Computed values

electron-induced dipolar dissociation of gaseous CF2ClCF2Cl into Cl⁻ and CF2ClCF2⁺, parent molecule: 1,2-dichlorotetrafluoroethane by r²SCAN-D4//ωB97X-D3(BJ) (remark: not checked against measurements) => minimum energy thermochemically required for the reaction at 0 K 8.81 eV
dissociative (e,2e) reaction of gas-phase BiH leading to H⁺ and atomic Bi by ωB97M-V//ωB97X-D3(BJ) (remark: not checked against measurements) => minimum energy thermochemically required for the reaction at 0 K 15.69 eV
gas-phase dissociative ionization e⁻ + Rh(allyl)(CO)3 → Rh(CO)3 + allyl⁺ + 2 e⁻ by B2GP-PLYP-D3(BJ)//ωB97X-D3(BJ) (remark: not checked against measurements) => minimum energy thermochemically required for the reaction at 0 K 10.62 eV
gas-phase dissociative electron attachment e⁻ + SiH3CH2SiH2Me → SiH2Me⁻ + CH2SiH3, parent molecule: 1,3-disilabutane by r²SCAN-D4//ωB97X-D3(BJ) (remark: not checked against measurements) => minimum energy thermochemically required for the reaction at 0 K 2.51 eV
gas-phase dissociative electron attachment e⁻ + InMe2(NH2) → InMe2 + NH2⁻ by ωB97M-V//ωB97X-D3(BJ) (remark: not checked against measurements) => minimum energy thermochemically required for the reaction at 0 K 2.63 eV
gas-phase dissociative ionization e⁻ + Ti(NH2)3(NMe2) → Ti(NH2)2(NMe2)⁺ + NH2 + 2 e⁻ by r²SCAN-D4//ωB97X-D3(BJ) (remark: not checked against measurements) => minimum energy thermochemically required for the reaction at 0 K 9.56 eV
the gas-phase dissociative ionization e⁻ + S(OH)(OiPr) → S(OH)⁺ + OiPr + 2 e⁻ by CCSD(T)//ωB97X-D3(BJ) (remark: not checked against measurements) => minimum energy thermochemically required for the reaction at 0 K 12.31 eV
gas-phase dissociative electron attachment e⁻ + SiEt(NMe2) → Si(NMe2) + C2H5⁻ by ωB97M-V//ωB97X-D3(BJ) (remark: not checked against measurements) => minimum energy thermochemically required for the reaction at 0 K 3.18 eV
the gas-phase dissociative electron attachment e⁻ + N2F2 → NF⁻ + NF, parent molecule: difluorodiazene by ωB97M-V//ωB97X-D3(BJ) (remark: not checked against measurements) => minimum energy thermochemically required for the reaction at 0 K 3.69 eV
electron-impact cracking of CoOCl2 gas to CoCl2⁺ + O + 2e⁻ by PBE0-D3(BJ)//ωB97X-D3(BJ) (remark: not checked against measurements) => minimum energy thermochemically required for the reaction at 0 K 12.06 eV
gas-phase dissociative electron attachment e⁻ + c-C4F8 → c-C4F7 + F⁻, parent molecule: octafluorocyclobutane by B2GP-PLYP-D3(BJ)//ωB97X-D3(BJ) (remark: not checked against measurements) => minimum energy thermochemically required for the reaction at 0 K 1.42 eV
electron-impact cracking of ReOF gas to ReO⁺ + F + 2e⁻ by B2GP-PLYP-D3(BJ)//ωB97X-D3(BJ) (remark: not checked against measurements; a ground state's spin is unsure) => minimum energy thermochemically required for the reaction at 0 K 14.65 eV
gas-phase dissociative electron attachment e⁻ + InMe2(NH3) → InMe(NH3)⁻ (as loosely held pieces) + CH3 by PBE0-D3(BJ)//ωB97X-D3(BJ) (remark: not checked against measurements) => minimum energy thermochemically required for the reaction at 0 K 1.24 eV
the gas-phase ion-pair formation e⁻ + SiHClBrI → SiHClI⁺ + Br⁻ + e⁻ by r²SCAN-D4//ωB97X-D3(BJ) (remark: not checked against measurements) => minimum energy thermochemically required for the reaction at 0 K 8.12 eV
gas-phase DEA reaction e⁻ + RuO → Ru + O⁻ by PBE0-D3(BJ)//ωB97X-D3(BJ) (remark: not checked against measurements; an atom's spin-orbit lowering may be too small) => minimum energy thermochemically required for the reaction at 0 K 3.30 eV
the gas-phase ion-pair formation e⁻ + MoCl2(NMe2) → MoCl(NMe2)⁺ + Cl⁻ + e⁻ by r²SCAN-D4//ωB97X-D3(BJ) (remark: not checked against measurements) => minimum energy thermochemically required for the reaction at 0 K 7.57 eV
gas-phase dissociative electron attachment e⁻ + SiMe3(NC4H8) → SiMe2(NC4H8) + CH3⁻, ligand: pyrrolidino by ωB97M-V//ωB97X-D3(BJ) (remark: not checked against measurements) => minimum energy thermochemically required for the reaction at 0 K 3.90 eV
the gas-phase dissociative electron attachment e⁻ + GaMe2I → GaMe2 + I⁻ by PBE0-D3(BJ)//ωB97X-D3(BJ) (remark: not checked against measurements) => minimum energy thermochemically required for the reaction at 0 K 0.47 eV
electron-induced dipolar dissociation of gaseous GeCl3(NiPr2) into Cl⁻ and GeCl2(NiPr2)⁺ by B2GP-PLYP-D3(BJ)//ωB97X-D3(BJ) (remark: not checked against measurements) => minimum energy thermochemically required for the reaction at 0 K 7.23 eV
gas-phase DEA reaction TiI3 + e⁻ → TiI2⁻ + I by B2GP-PLYP-D3(BJ)//ωB97X-D3(BJ) (remark: not checked against measurements; a ground state's spin is unsure) => minimum energy thermochemically required for the reaction at 0 K 1.47 eV
the gas-phase dissociative electron attachment e⁻ + AlFCl → AlF + Cl⁻ by ωB97M-V//ωB97X-D3(BJ) (remark: not checked against measurements) => minimum energy thermochemically required for the reaction at 0 K -0.87 eV
dissociative electron capture by gaseous SnClBr3 to give SnClBr2 + Br⁻ by r²SCAN-D4//ωB97X-D3(BJ) (remark: not checked against measurements) => minimum energy thermochemically required for the reaction at 0 K -0.41 eV
gas-phase DEA reaction SbF4 + e⁻ → SbF3⁻ + F by ωB97M-V//ωB97X-D3(BJ) (remark: not checked against measurements) => minimum energy thermochemically required for the reaction at 0 K 0.61 eV
gas-phase ion-pair formation e⁻ + WOCl4(NHMe2) → WOCl4⁻ + HNMe2⁺ + e⁻ by r²SCAN-D4//ωB97X-D3(BJ) (remark: not checked against measurements) => minimum energy thermochemically required for the reaction at 0 K 5.57 eV